## Zn₃Au₄Ag₂ [C2/m, no. 12]
r2SCAN meta-GGA results
closest Zn–Zn contact distance: 2.66 angstrom
nearest-neighbour Au–Zn distance: 2.68 angstrom
nearest-neighbour Ag–Zn distance: 2.78 angstrom